compound & symmetry & case & functional & remark & result \\
\hline
N4 V1 Zr3 & No. 123 & vanadium-site Ta, 1/4 substitution & GGA-PBE & - & substitution energy 0.17 eV \\
S3 Se3 Sn2 Zr1 & No. 8 & - & PBE0@PBE & - & calculated smallest direct gap 2.138 eV \\
Cu2AlInF8 & Immm & - & BLYP & doubtful: the cell and its end members may not have kept one structure & energy of mixing from CuInF4 and CuAlF4 in the Cmmm structure 7.528 meV/atom \\
2H-SiC & P63mc & (10-10) surface, 8.0 Å film, hydrogen-capped & HSE06@PBE & - & ionization energy 5.58 eV \\
C5 Si1 Ta6 & - & slab model of the (100) surface, ≈10-Å-thick layer, film plane {110} in the underlying cubic frame, outermost Ta exchanged for Mo & r2SCAN meta-GGA & - & density of states within about 0.2 eV of the Fermi level 0.323 states/eV per atom \\
Ge2 Pb1 Si1 & No. 1 & neutral Ge monovacancy (site 3 of 4), 32-atom cell, μi = μi(pure element) & r2SCAN meta-GGA & - & defect formation energy 1.57 eV \\
Mo4 S1 Te7 & No. 156 & - & HSE06 hybrid DFT & - & calculated widest gap near the Fermi level 0.274 eV; calculated gap between filled and empty levels 0.274 eV \\
V2Pt5NiSi8 & Pm & - & DFT-LDA & - & net moment 0.03 μB/atom \\
TaAsBr & - & sheet & r2SCAN meta-GGA & - & calculated gap between filled and empty levels 0.000 eV \\
Fe3Ni2 & - & (001) film, about 13 Å thick ({100} on the underlying tetragonal axes), with Co for the outermost Ni & DFT-LDA & - & density of states within about 0.2 eV of the Fermi level 1.335 states/eV per atom; spin polarisation near the Fermi level -19.65 %; largest spin moment on one atom 2.347 μB \\
HfTe2 (hafnium ditelluride) & No. 164 & 2D sheet, 3-layer & PBE+D3(BJ) & - & density of states within about 0.2 eV of the Fermi level 0.275 states/eV per atom \\
Al4 As1 P2 Sb1 & No. 8 & - & LAK & doubtful & hole mass (harmonic mean over directions) 0.307 m_e \\
WMoSi4 & C2/m & - & MACE-MPA-0 (machine-learned potential) & - & energy of formation -0.44 eV/atom \\
TlBi & F-43m & (110) surface, 19.4 Å film & r2SCAN meta-GGA & - & work function 4.30 eV \\
Ge2 N8 Si1 Sn3 & No. 6 & neutral Ge monovacancy (site 2 of 2), 28-atom cell, μi = μi(pure element) & MS2 & doubtful: it includes the strain energy of another functional's geometry & defect formation energy 7.66 eV \\
Ge1 N4 Si2 & No. 74 & - & PBE+D3 & doubtful: it includes the strain energy of another functional's geometry & energy of mixing from Ge3N4 and Si3N4 in the Fd-3m structure 72.19 meV/atom \\